{"formula": "Zr2SnO3", "sg": "P-6m2", "xc": "PBE", "remark": "doubtful: it relaxed to a cell whose proportions differ from the given one's by over 8%", "formation energy from the elements [eV/atom]": -2.09}
{"formula": "CsF2IPb", "sg": "P4/mmm, tetragonal", "xc": "AM05", "electron effective mass m* [m₀]": 0.23}
{"formula": "rhombohedral germanium(II) telluride", "case": "-1.2% strain applied along the [0001] axis", "xc": "PET-MAD-S 1.6 (machine-learned potential)", "lowest optical-branch frequency at the BZ center (negative for an imaginary mode) [1/cm]": 106.8}
{"formula": "TaVN2", "sg": "P-6m2", "xc": "PET-OMAD-S (machine-learned potential)", "formation energy from the elements [eV/atom]": -1.33}
{"formula": "Al4GaInN6", "sg": "Cm, monoclinic", "xc": "PBE", "volume [Å³/atom]": 11.6}
{"formula": "HfO6PbSr2", "sg": "I4/m, tetragonal", "xc": "revTPSS", "remark": "doubtful", "hole effective mass m_h* harmonically averaged over directions [m₀]": 1.520}
{"formula": "CuLi2P", "sg": "Fm-3m, cubic", "xc": "PET-MAD-S 1.6 (machine-learned potential)", "lowest optical-branch frequency at the BZ center (negative for an imaginary mode) [1/cm]": -85.20}
{"formula": "Hf2SiGe", "sg": "Pmmm", "xc": "PBE", "density of states N(E) averaged over approximately E_F ± 0.2 eV [states/eV per atom]": 0.444, "average Fermi velocity [10⁵ m/s]": 4.594}
{"formula": "rock-salt silver monochloride", "sg": "Fm-3m, cubic", "case": "under biaxial strain of -1.5% in the (110) plane", "xc": "PBE", "lowest optical-branch frequency at the BZ center (negative for an imaginary mode) [1/cm]": 83.29, "average high-frequency dielectric constant": 4.972, "mean long-wavelength refractive index": 2.230, "lab value": "unstrained AgCl (Fm-3m): electronic permittivity = 3.97, refractive index = 2 (rounded)"}
{"formula": "HfLi8O6", "sg": "R-3, rhombohedral", "case": "under biaxial strain of +0.8% in the (0001) plane", "xc": "HSE06@PBE", "calculated minimum vertical band gap [eV]": 7.310}
{"formula": "marcasite-type ruthenium diarsenide", "sg": "Pnnm, orthorhombic", "case": "at p = 8 GPa", "xc": "PBEsol", "remark": "without LO-TO splitting", "highest Γ-point phonon frequency [1/cm]": 324}
{"formula": "Ge5Si3Sn2", "sg": "I-4m2, tetragonal", "case": "+2.4% biaxial strain in (001), no Poisson relaxation", "xc": "vdW-DF", "mean in-plane stress (negative in compression) [GPa]": 2.446}
{"formula": "CuCr2S4", "sg": "Fd-3m", "xc": "revPBE", "magnetic moment [μ_B/atom]": 0.72, "lab value": "saturation moment per atom = 0.71 μB (spinel)"}
{"formula": "Ba2LaO6Ta", "sg": "R-3, rhombohedral", "case": "under biaxial strain of +2% in the (0001) plane", "xc": "PBEsol", "calculated minimum vertical band gap [eV]": 3.573}
{"formula": "rutile tin(IV) oxide", "xc": "PBE", "density [g/cc]": 6.626, "average nearest-neighbour interatomic distance [Å]": 2.090, "unit-cell parameter a [Å]": 4.829, "lattice parameter c [Å]": 3.239, "mean Sn-site bond distance (CN = 6) [Å]": 2.091, "lab value": "density = 6.8 g/cm³ (cassiterite (rutile type)), a = 4.737, c = 3.186 Å (rutile, 298 K)"}
{"formula": "Cu2NBr", "sg": "C2", "xc": "TPSS", "remark": "doubtful: it includes the strain energy of another functional's geometry", "formation energy from the elements [eV/atom]": 0.41}
{"formula": "CuAl2-type chromium diantimonide", "case": "spin polarisation off", "xc": "revTPSS", "density of states N(E) averaged over approximately E_F ± 0.4 eV [states/eV per atom]": 1.104}
{"formula": "ZrTaCSi", "sg": "R3m", "xc": "SevenNet-0 (machine-learned potential)", "formation energy from the elements [eV/atom]": -0.69}
{"formula": "MgPbSeTe", "sg": "P3m1, trigonal", "xc": "CHGNet 0.3.0 (machine-learned potential)", "volume [Å³/atom]": 34.2}
{"formula": "Fe4Mn", "sg": "I4/mmm", "xc": "MEAM (force field)", "lowest optical-branch frequency at the BZ center (negative for an imaginary mode) [1/cm]": 162.3}
{"formula": "InZn", "sg": "P-6m2, hexagonal", "xc": "PBEsol+SOC", "density of states N(E) averaged over approximately E_F ± 0.2 eV [states/eV per atom]": 0.391, "average Fermi velocity [10⁵ m/s]": 12.51}
{"formula": "BrCs3I2", "sg": "P4/mmm, tetragonal", "case": "under biaxial strain of +1.5% in the (001) plane", "xc": "LDA", "volume [Å³/atom]": 41.7}
{"formula": "Sr2SeSO6", "sg": "Pm", "xc": "revPBE", "calculated minimum vertical band gap [eV]": 3.851}
{"formula": "CaGe2MgSi2", "sg": "R3m, rhombohedral", "case": "-3% strain applied along the [1-100] axis", "xc": "PBEsol", "volume [Å³/atom]": 20.7}